Calculated properties

[HSEsol] Zr₂S (zirconium sulfide) (space group P6₃/mmc, No. 194), -1.5% [0001] uniaxial strain: near-Fermi-level density of states (DOS, window half-width ≈ 0.2 eV) = 0.292 states/eV per atom, strain energy = 3.420 meV per atom, applied uniaxial stress (σ > 0 for tension) = -3.707 GPa
[GGA-PBEsol] BaTiNb₂O₈ (barium titanium niobium oxide) (space group P3̄m1, No. 164): CBM effective mass = 1.16 m0
[r2SCAN+D3(BJ)] CdSiGeO₅ (space group C2/c, No. 15): average ε∞ = 3.652, mean long-wavelength refractive index = 1.911
[r2SCAN+SOC] BZO (space group I4/mcm, No. 140): theoretical energy gap = 3.71 eV [lab value: BaZrO3 (cubic perovskite, Pm-3m): band gap = 5.3 eV]
[SevenNet-l3i5 (machine-learned potential)] La2RhGa (space group Amm2) (remark: doubtful: it relaxed to a cell whose proportions differ from the given one's by over 8%): average volume per atom = 25.9 Å3/atom
[MACE-MPA-0 (machine-learned potential)] SrAl2Si2O8 (space group P-3), on the lattice of BaAl2Si2O8 (remark: without LO-TO splitting): ω_max(Γ) = 1108 1/cm
[GGA-PBEsol] Ba₂TiS₂Te₂ (space group I4/mmm, No. 139): near-Fermi-level density of states (DOS, window half-width ≈ 0.2 eV) = 0.195 states/eV per atom, Voigt–Reuss–Hill shear modulus = 21.51 GPa, Young's modulus (Voigt–Reuss–Hill average) = 56.42 GPa, stiffness matrix element C11 = 100.1 GPa, stiffness matrix element C12 = 51.18 GPa, stiffness matrix element C13 = 18.50 GPa
[r²SCAN] LiAl₂ intermetallic (space group Fm3̄m, No. 225) (remark: without LO-TO splitting): ω_max(Γ) = 486 1/cm
[vdW-DF2] TiCo₂ZnGe₂ (titanium cobalt zinc germanide) (space group P3̄m1, No. 164), using the ScCo₂ZnGe₂ cell parameters: near-Fermi-level density of states (DOS, window half-width ≈ 0.2 eV) = 0.916 states/eV per atom
[HSE] MgCd₂Zn₄O₇ (magnesium cadmium zinc oxide) (space group Cm, No. 8), (001) in-plane biaxial strain of +0.5%: average volume per atom = 10.7 Å3/atom
[r²SCAN] RuGe₂ (ruthenium germanide) (space group C2/m, No. 12), +1% [100] uniaxial strain: average volume per atom = 15.6 Å3/atom
[vdW-DF] ordered TlAl₀.₅Ga₀.₅S₂ (space group I4̄2m, No. 121): near-Fermi-level density of states (DOS, window half-width ≈ 0.2 eV) = 0.118 states/eV per atom
[PBEsol+SOC] Ni₅Tl intermetallic (space group Cmmm, No. 65): near-Fermi-level density of states (DOS, window half-width ≈ 0.2 eV) = 1.497 states/eV per atom, maximum local spin moment = 0.326 μB, maximum absolute local orbital moment = 0.035 μB
[GGA-PBEsol] CsAgOsO₄ (cesium silver osmium oxide) (space group I4̄, No. 82): ΔHf = -0.91 eV atom⁻¹
[PET-MAD-S 1.6 (machine-learned potential)] ordered Mg₀.₆Zn₀.₄Se₀.₄Te₀.₆ (space group R3m, No. 160), (101̄0) in-plane biaxial strain of +3%: average volume per atom = 29.8 Å3/atom
[LDA] WRh (space group P4/nmm): ΔHf = -0.06 eV atom⁻¹
[r²SCAN] zinc metasilicate (space group R32, No. 155): density ρ = 5.316 g cm⁻³, average nearest-neighbour interatomic distance = 1.831 angstrom, unit-cell parameter a = 4.901 angstrom, c lattice constant = 12.74 angstrom, average distance from the Si site to its 6 nearest neighbors = 1.811 angstrom [lab value: ZnSiO3 (amorphous): density = 3.86 g/cm³ (glass)]
[PBEsol+D3(BJ)] TeO2 (space group Aea2) (remark: doubtful: it relaxed to a cell whose proportions differ from the given one's by over 8%): lowest optical phonon frequency at Γ (imaginary shown as negative) = -77.11 1/cm
[GGA-PBEsol] zinc titanium nitride (space group I4̄2d, No. 122): θD^el = 502.6 K
[HSE] ScRhNiHg intermetallic (space group F4̄3m, No. 216): ΔHf = -0.53 eV atom⁻¹
[GGA-PBEsol] cesium hexafluorohafnate (space group P3̄m1, No. 164), using the Fr₂HfF₆ cell parameters: static εr = 12.1
[GGA-PBEsol] Cu5Si (space group R32), on the lattice of Cu5Ge (remark: without LO-TO splitting): ω_max(Γ) = 261 1/cm
[PET-MAD-S 1.6 (machine-learned potential)] lonsdaleite germanium, -3% [11̄00] uniaxial strain: strain energy = 6.951 meV per atom, applied uniaxial stress (σ > 0 for tension) = -3.235 GPa
[LDA] Ti₂TaMo₃ intermetallic (space group Cmm2, No. 35): near-Fermi-level density of states (DOS, window half-width ≈ 0.2 eV) = 1.240 states/eV per atom
[MS2] CaPtGaAl₂ intermetallic (space group I4mm, No. 107): near-Fermi-level density of states (DOS, window half-width ≈ 0.2 eV) = 0.401 states/eV per atom
[GGA-PBEsol] BeZn₃Te₄ (beryllium zinc telluride) (space group R3m, No. 160): ΔHf = -0.37 eV atom⁻¹
[r2SCAN+D3(BJ)] HfSeS4 (space group P-1): maximum phonon frequency at Γ (simulation cell) = 342.9 1/cm
[GAM] RuCuGa₂ intermetallic (space group P4/mmm, No. 123): theoretical energy gap = 0.00 eV
[GGA-PBEsol] Hf₂ZrS₆ (hafnium zirconium sulfide) (space group Cm, No. 8) (remark: without LO-TO splitting): ω_max(Γ) = 401 1/cm
[mBEEF] ordered Ba₀.₅Sr₁.₅MgAs₁.₅P₀.₅ (space group Cm, No. 8): alloy formation enthalpy from the Cm parent compounds BaSr₃Mg₂As₄ and BaSr₃Mg₂P₄ = -2.842 meV per atom
[BEEF-vdW] NbPt₃ intermetallic (space group Pm3̄m, No. 221): near-Fermi-level density of states (DOS, window half-width ≈ 0.2 eV) = 1.453 states/eV per atom, average vF = 2.241 10⁵ m/s
[r2SCAN+D3(BJ)] Ba₂SCl₂ (space group P3̄m1, No. 164): ΔHf = -2.77 eV atom⁻¹